Computed values

## O dangling bond (backed by two Hf) near the interface of amorphous HfO2 on monolayer WS2, 1.2 Å into the amorphous HfO2 from interface 2
HSE06+D3(BJ) results
remark: one site in one model; one charge is only metastable; this method missed its lab check
defect level (0/-1) above the valence band edge of monolayer WS2: -0.18 eV